{"compound": "ZrSn2Se6", "space_group": "P-3m1", "system": "neutral Sn antisite on the Zr site (SnZr), supercell size: 36 atoms, reference: pure elements", "method": "OFR2", "remark": "doubtful: it includes the strain energy of another functional's geometry", "formation enthalpy [eV]": 3.70}
{"compound": "silver(II) fluoride", "space_group": "Pbcn", "method": "AM05", "remark": "doubtful: it includes the strain energy of another functional's geometry", "E_f [eV/atom]": -1.07, "experimental value": "AgF2 (Pbca): formation enthalpy -359.6 kJ/mol, or -1.242 eV/atom (298 K)"}
{"compound": "KLaSn2O6", "space_group": "P4/mmm", "method": "DFT (r2SCAN)", "atomic volume [Å³/atom]": 13.4}
{"compound": "Nb2Si3C5", "space_group": "P3m1", "system": "N atom occupying a C lattice site (NC) (site 3 of 5), site fraction 1/20", "method": "DFT-PBEsol", "ΔE_sub [eV]": -2.10}
{"compound": "AuAgIn(1 1 0) surface", "space_group": "I4mm", "system": "slab thickness = 10.1 Å", "method": "r²SCAN+SOC", "work function φ [eV]": 4.48}
{"compound": "alpha-boron", "space_group": "R-3m", "system": "substitutional Li (LiB) (6-fold site), site fraction 1/48", "method": "MACE-MPA-0 (machine-learned potential)", "ΔE_sub [eV]": 1.60}
{"compound": "YAuBi2", "space_group": "P4/nmm", "system": "(100) surface, 9.2 Å film", "method": "hybrid DFT (HSE06)", "calculated band gap [eV]": 0.00}
{"compound": "HfTa5W6(0 0 1) surface", "space_group": "Immm", "system": "slab thickness = 20.5 Å", "method": "r²SCAN+SOC", "DOS within ~0.2 eV of EF [states/eV per atom]": 0.927}
{"compound": "BiGaSe3", "space_group": "P21/m", "system": "(001) surface, 20.0 Å film", "method": "hybrid DFT (HSE06)", "IP [eV]": 4.78}
{"compound": "Ta2Nb2Cr3", "space_group": "P3m1", "method": "HISS", "DOS within ~0.4 eV of EF [states/eV per atom]": 0.550, "mixing energy relative to Ta4Cr3 and Nb4Cr3 in the P6/mmm structure [meV atom⁻¹]": 0.596}
{"compound": "Zr6NO2(0 0 1) surface", "space_group": "Pnnm", "system": "slab thickness = 9.7 Å", "method": "vdW-DF2", "work function φ [eV]": 3.46}
{"compound": "Sr2Ag4In3Al", "space_group": "P-4m2", "system": "neutral Al antisite on the Ag site (AlAg) (site 3 of 3), supercell size: 30 atoms, reference: pure elements", "method": "DFT-PBEsol", "formation enthalpy [eV]": 0.10}
{"compound": "Fe6CoPtNi4", "space_group": "Cm", "system": "neutral Ni-on-Fe antisite (site 2 of 6), 36-atom cell, from the pure elements", "method": "DFT (r2SCAN)", "formation enthalpy [eV]": -0.15}
{"compound": "Hf4N5", "space_group": "I4/m", "system": "neutral missing N atom (VN) (5-fold site), 36-site supercell, μ_N at the N-rich limit", "method": "GAM", "remark": "doubtful: it includes the strain energy of another functional's geometry", "formation enthalpy [eV]": 2.51}
{"compound": "V4MoWNi2", "space_group": "Cmmm", "method": "DFT (r2SCAN)", "calculated density [g/cc]": 9.472, "mean NN distance [Å]": 2.576, "average distance from Mo to its 14 nearest neighbors [Å]": 2.750, "average distance from W to its 14 nearest neighbors [Å]": 2.748}
{"compound": "TiMoSi", "space_group": "Pnma", "system": "neutral Mo-on-Si antisite, 24-atom cell", "method": "vdW-DF-C09", "DOS within ~0.4 eV of EF [states/eV per atom]": 0.643}